6-micron zincblende BP film with a doping level of 2 x 10^15 cm^-3 by Quantum ESPRESSO (PBE) -> breakdown voltage 300 V, peak field at breakdown 0.617 MV/cm, field at which electrons ionise 10⁴ times per cm 0.762 MV/cm, electrons' drift velocity at breakdown 1.34 10⁷ cm/s
10 µm of 2H-C, doped to 1e16 cm⁻³ by PBE bands corrected to HSE06 with PBE electron-phonon scattering, in energy-diffusion and device equations -> breakdown voltage 1920 V